Calculated properties

Crystal & Case & Method & Remark & Result \\
\hline
the reaction TiCpNCl* → TiNCl* + (Cp)* on N/Ti-terminated TiN(100) & - & optB88-vdW//rev-vdW-DF2 & the same calculation in rev-vdW-DF2 missed its lab check; DFT didn't follow the whole path & activation barrier from the adsorbed reactant 1.29 eV \\
the reaction RhF* → Rh* + F* on Rh(111) precovered with 15.9 Si per nm² & 1.01 nm² cell & r²SCAN+rVV10//rev-vdW-DF2 & the same calculation in rev-vdW-DF2 missed its lab check on clean surfaces' barriers; the slab's lower magnetic state isn't used & activation barrier from the adsorbed reactant 0.31 eV; reverse activation barrier from the separately adsorbed products 1.12 eV; energy of the transition state less that on the clean surface, both relative to the gas -2.23 eV \\
the reaction CH3CH2CH2* → CH3CH2CH* + H* on Si/Ti-terminated C54-TiSi2(131) (axes a < b < c) & - & RPBE//rev-vdW-DF2 & - & activation barrier from the adsorbed reactant 0.85 eV \\
dissociation of adsorbed AlH2I into adsorbed AlHI and H on the Al/Co-terminated CoAl(110) surface & - & r²SCAN+rVV10//rev-vdW-DF2 & the same calculation in rev-vdW-DF2 missed its lab check; the slab's lower magnetic state isn't used & activation barrier from the adsorbed reactant 0.01 eV; energy of the transition state relative to the gas-phase reactant -4.13 eV \\
surface reaction CH3N(CH2)CH3* → CH3N(CH)CH3* + H* on the Ni-terminated δ-Ni2Si(100) surface (axes b < a < c) & - & optB88-vdW//rev-vdW-DF2 & the same calculation in rev-vdW-DF2 missed its lab check & activation barrier from the adsorbed reactant 0.90 eV \\
the reaction Ru(PhEt)(chd)* → Ru(cyclo[CH2CHCHCHCHCH])(PhEt)* + H* on Ru(0001) precovered with 3.8 NH per nm² & 1.59 nm² cell, PhEt: ethylbenzene, chd: 1,3-cyclohexadiene & optB88-vdW//rev-vdW-DF2 & the same calculation in rev-vdW-DF2 missed its lab check on clean surfaces' barriers & activation barrier from the adsorbed reactant 0.94 eV; energy of the transition state less that on the clean surface, both relative to the gas 0.51 eV \\
surface reaction MoO2_ads → MoO_ads + O_ads on Mo(321) with 16.2 × 10¹⁴ cm⁻² of preadsorbed Si & 1.11 nm² surface supercell & RPBE//rev-vdW-DF2 & the surface itself rearranges; the barrier may be far too high, as the path may not begin at the reactant's lowest pose; the saddle has no imaginary mode on a rigid slab & activation barrier from the adsorbed reactant 1.34 eV \\
decomposition of adsorbed cyclo[CH2CH2CHCHCH] to adsorbed cyclopentadiene and adsorbed H on Pt(111) & - & RPBE//rev-vdW-DF2 & - & activation barrier from the adsorbed reactant 0.89 eV \\
reaction Al(acac)(CH3)* → Al(acac)* + CH3* on Al/Rh-terminated RhAl(110) & acac: acetylacetonate & RPBE//rev-vdW-DF2 & - & activation barrier from the adsorbed reactant 0.18 eV \\
the reaction CH3O* → CH3* + O* on Ru/Si-terminated CsCl-type RuSi(110) & - & rev-vdW-DF2 & this method missed its lab check; the program warned about an electronic state & activation barrier from the adsorbed reactant 1.50 eV \\
the reaction CH3NH* → CH2NH* + H* on Si-terminated hexagonal MoSi2(10-11) & - & r²SCAN+rVV10//rev-vdW-DF2 & the same calculation in rev-vdW-DF2 missed its lab check & activation barrier from the adsorbed reactant 1.42 eV \\
*CH3C(CH)(CH3)NH2 → *CH3C(C)(CH3)NH2 + *H over Ir(111) & - & optB88-vdW//rev-vdW-DF2 & the same calculation in rev-vdW-DF2 missed its lab check & activation barrier from the adsorbed reactant 0.55 eV \\
elementary step CH3CH* + * → CH3C* + H* on RuAl(100) with Al termination & - & r²SCAN+rVV10//rev-vdW-DF2 & the same calculation in rev-vdW-DF2 missed its lab check & activation barrier from the adsorbed reactant 1.39 eV \\
Al(N(CH3)2)2Cl* → Al(N(CH3)2)Cl* + N(CH3)2* on the Al-terminated Al3Ta(110) surface & - & r²SCAN+rVV10//rev-vdW-DF2 & the same calculation in rev-vdW-DF2 missed its lab check & activation barrier from the adsorbed reactant 1.04 eV; energy of the transition state relative to the gas-phase reactant -2.28 eV \\
dissociation of adsorbed PCH3 into CH3* and P* on Al-terminated θ-CuAl2(001) & - & RPBE//rev-vdW-DF2 & - & activation barrier from the adsorbed reactant 1.26 eV \\
reaction Al(CH3CH(CH2)CH3)2(Cp)* → Al(CH3CH(CH2)CH3)2* + (Cp)* on Al-terminated Al3Ti(110) & - & optB88-vdW//rev-vdW-DF2 & the same calculation in rev-vdW-DF2 missed its lab check & activation barrier from the adsorbed reactant 0.21 eV; energy of the transition state relative to the gas-phase reactant -0.79 eV \\
dissociation step Mo(HBr)NBr(ad) → MoNBr(ad) + HBr(ad) on β-Mo2N(001) with mixed Mo/N termination & - & optB88-vdW//rev-vdW-DF2 & the same calculation in rev-vdW-DF2 missed its lab check & activation barrier from the adsorbed reactant 0.22 eV \\
the reaction NbHCp2* → NbCp2* + H* on Si-terminated NbSi2(10-12) & - & RPBE//rev-vdW-DF2 & the surface itself rearranges; the barrier may be far too high, as the path may not begin at the reactant's lowest pose & activation barrier from the adsorbed reactant 1.11 eV \\
BBB* → B2* + B* step on the Al-terminated γ-TiAl(110) slab & - & optB88-vdW//rev-vdW-DF2 & the same calculation in rev-vdW-DF2 missed its lab check; the saddle has no imaginary mode on a rigid slab; the surface itself rearranges & activation barrier from the adsorbed reactant 1.26 eV \\
the reaction Al(N(CH3)2)2(Cp)* → Al(N(CH3)2)2* + (Cp)* on Al/Ir-terminated IrAl(110) & - & r²SCAN+rVV10//rev-vdW-DF2 & the same calculation in rev-vdW-DF2 missed its lab check; the barrier may be too low, as DFT didn't follow the whole path & activation barrier from the adsorbed reactant 0.60 eV; energy of the transition state relative to the gas-phase reactant -3.61 eV \\
COOH* ⟶ CO2* + H* at the Si-terminated (011) facet of RhSi (MnP structure type, lattice constants b < a < c) & - & rev-vdW-DF2 & this method missed its lab check & activation barrier from the adsorbed reactant 0.74 eV \\
Ni(PF3)4(a) → Ni(PF3)3(a) + PF3(a), NiAl(110), Al/Ni termination & - & optB88-vdW//rev-vdW-DF2 & the same calculation in rev-vdW-DF2 missed its lab check & activation barrier from the adsorbed reactant 1.20 eV; energy of the transition state relative to the gas-phase reactant 0.57 eV \\
the reaction HfNF* → HfF* + N* on Hf/N-terminated HfN(100) & - & rev-vdW-DF2 & this method missed its lab check; the saddle has no imaginary mode on a rigid slab; the program warned about an electronic state & activation barrier from the adsorbed reactant 3.17 eV \\
*AlH2Cl → *AlH2 + *Cl over Cu(111) & - & rev-vdW-DF2 & this method missed its lab check & activation barrier from the adsorbed reactant 0.49 eV; energy of the transition state relative to the gas-phase reactant -1.13 eV \\
the reaction Co(CH3CH(CH3)NC(CH2)NCH(CH3)CH3)(iPr-amd)* → Co(iPr-amd)* + CH3CH(CH3)NC(CH2)NCH(CH3)CH3* on Si-terminated CoSi2(111) & iPr-amd: N,N'-diisopropylacetamidinate & r²SCAN+rVV10//rev-vdW-DF2 & the same calculation in rev-vdW-DF2 missed its lab check & activation barrier from the adsorbed reactant 0.66 eV \\